With PBEsol, we obtain for Sc/Nb-substituted SrTiO3 in the perovskite structure (1 Ti-site Sc and 1 Ti-site Nb per 8 f.u.) (lowest-energy configuration found, zero stress, space group P1, pseudocubic axes with a ≤ b ≤ c) (remark: not checked against measurements; functionals give different space groups; the cell is polar, so this may be a frozen ferroelectric's response; omits the quantum motion that keeps real SrTiO3 non-polar; includes local shifts around the defects) an ionic polarisation using formal charges of 13.6 μC cm⁻².

With HSE06 ΔSCF on r²SCAN+rVV10 geometries, we obtain for a surface O atom (bonded to H and Si, and to Hf of the adsorbate; level with the adsorbate-free surface's top heavy atom) beside the adsorbed product of the step Hf-O-H* + AlMe3 → Hf-O-AlMe2* + CH4 (earlier: HfCl4 binds at O-H and loses Cl as HCl, then H2O replaces the grafted group's Cl with OH, releasing HCl (three times)) on α-cristobalite SiO2(101) with 4.9 single silanols per nm² (coverage 0.61 per nm²) (remark: its lab check passed, but had no case like this; the product may have lower forms) a binding energy E_b of the oxygen 1s level with respect to the vacuum level of the surface without adsorbates (calibrated to one measured line) of 540.01 eV and an O 1s core-level shift with respect to the substrate line of 2.05 eV.

Calculations on an O atom (bonded to 2 In and 1 Zn at 1.89 to 2.14 Å) in amorphous 4:1:1 indium-gallium-zinc oxide (melt-quench model no. 4, without defects) with r²SCAN (remark: such values missed their lab check; a learned potential made the glass) yield a ¹⁷O C_Q of 4.13 MHz and a quadrupolar asymmetry parameter η_Q of 0.28.

Calculations on the reaction C2H2(g) → C2H2* (addition to dangling bonds; one C atom bonds to each site) at two neighbouring top atoms (bare Si and bare Si) on otherwise H-terminated 4H-SiC(0001) (lateral cell area of 0.98 nm²) with r²SCAN+rVV10 yield an interatomic distance of the shorter of the two new C-Si bonds after the reaction of 1.90 Å and a product C–Si distance for the longer of the two bonds formed in the reaction of 1.90 Å.

With HSE06 (partly with r²SCAN force constants) + T-matrix and Boltzmann transport, we obtain for C substituting for Sb in AlSb (aluminum antimonide) (1E20 defects/cc, defect charge -1, free-carrier scattering off) (remark: the same calculation in r2SCAN missed its lab check on dopants that give free carriers; the defect's scattering is probably a little low) a ⟨τ_ph-def⁻¹⟩ at 0.5 THz of 0.066 ns⁻¹, a ⟨τ_ph-def⁻¹⟩ at 1 THz of 1.3 ns⁻¹, a ⟨τ_ph-def⁻¹⟩ at 1.5 THz of 9.9 ns⁻¹, a ⟨τ_ph-def⁻¹⟩ at 2 THz of 44 ns⁻¹ and a ⟨τ_ph-def⁻¹⟩ at 3 THz of 130 ns⁻¹.

Calculations on Mo(111) with adsorbed Mo(CH3NCH2)(N(CH3)2) with RPBE//rev-vdW-DF2 (remark: the same calculation in rev-vdW-DF2 missed its lab check) yield a formation energy relative to Mo(s), CH4(g), NH3(g) and H2(g) of 3.56 eV.

With transition-state theory on HSE06-D3(BJ)//r²SCAN+rVV10, we obtain for the reaction O-H* + Ru(tmm)(CO)3 → O-Ru(CO)3(tmm·H)* (Ru(tmm)(CO)3 = tricarbonyl(trimethylenemethane)ruthenium) on amorphous InGaZnO4 with 6.9 OH/nm² (10 Pa gas pressure, 1.16 nm² cell) (remark: r2SCAN+rVV10 missed its lab check on sticking probabilities; a lower path may exist; one patch of a glass that a learned potential made; the saddle may be that of another motion; the slab has a lower form) an Arrhenius activation energy of the reaction from the adsorbed state at 250 °C of 1.20 eV, a decadic logarithm of the rate coefficient in s⁻¹ for reaction out of the adsorbed state at 250 °C of 0.8, a log10 of the rate constant of the reverse reaction in s⁻¹ at 250 °C of 3.3 and a log10 of the forward rate per site in s⁻¹ at 250 °C, ignoring the reverse reaction of -4.6.

Calculations on an O atom (bonded to 1 Ga and 2 Zn at 1.85 to 1.98 Å) in amorphous Ga-Zn-O with Ga:Zn = 1:2 (melt-quench model no. 2, without defects) with r²SCAN with semicore states (remark: such values missed their lab check; a learned potential made the glass) yield a ¹⁷O C_Q of 4.84 MHz.